DFT results

HSE03 predicts that the Ga3Al2N2As3 (11-20) surface (R3m, no. 160) (3.7 Å film) has a calculated smallest direct gap of 2.781 eV. DFT (LDA) gives ZrSe2Cl2 (C2/m) a calculated smallest direct gap of 0.987 eV. HISS+SOC predicts that the Ga5PAs3Sb (010) surface (Cm, no. 8) (8.1 Å film) has a calculated smallest direct gap of 2.003 eV. vdW-DF3-opt1 predicts that a (100)-cut slab of Pb4CdTe5 (about 8 Å thick ({322} on the underlying cubic axes), with Se for the outermost Te) has a calculated smallest direct gap of 0.599 eV. DFT-PBEsol gives the Mg2AgAlSe4 (100) surface (I-42m, no. 121) (11.9 Å film) a calculated smallest direct gap of 1.329 eV. DFT-r2SCAN gives the Ra2AuO3 (010) surface (Immm, no. 71) (8.9 Å film) a calculated smallest direct gap of 1.949 eV. WC predicts that the HPN2 (100) surface (P212121, no. 19) (9.3 Å film) has a calculated smallest direct gap of 2.370 eV. TASK gives a sheet of P2WO8 (P-3m1) (2 layers) a calculated smallest direct gap of 2.330 eV. DFT-HSE06 gives the InGaB2As4 (010) surface (P1, no. 1) (7.4 Å film) a calculated smallest direct gap of 1.462 eV. r²SCAN+rVV10 gives a 2D sheet of SnFBr (P21/m, no. 11) (3 layers) a calculated smallest direct gap of 3.661 eV. DFT-HSE06 predicts that the LiSrBi (100) surface (Pnma, no. 62) (4.0 Å film) (remark: doubtful: the cells may differ in a second way, such as a distortion that only some of them made, so their differences needn't come from the stated change) has a calculated smallest direct gap of 1.274 eV. DFT-HSE06 predicts that the Rb2GeBr2I2 (100) surface (I4/mmm, no. 139) (13.6 Å film) has a calculated smallest direct gap of 2.069 eV. DFT-HSE06 predicts that the Ag3Te (10-10) surface (P63/mmc, no. 194) (10.7 Å film) has a calculated smallest direct gap of 0.843 eV. revTPSS predicts that CaB2C2 (I4/mcm, no. 140) has a calculated smallest direct gap of 0.814 eV. HSE06@PBE gives Ba2HfO4 (I4/mmm, no. 139) a calculated smallest direct gap of 5.176 eV. DFT-HSE06 gives the BaIrP (001) surface (Cmce, no. 64) (3.8 Å film) a calculated smallest direct gap of 1.145 eV.